DFT results

- CuAlNCl [P3m1]: DFT-PBE frequency of the lowest Γ-point optical mode (negative values denote imaginary frequencies) 56.33 cm^-1, one-third of the trace of the high-frequency dielectric tensor 5.658, zero-frequency electronic refractive index (directional average) 2.379
- ordered Ta₀.₅Nb₀.₅N [P6̄m2]: DFT (LDA) frequency of the lowest Γ-point optical mode (negative values denote imaginary frequencies) 186.8 cm^-1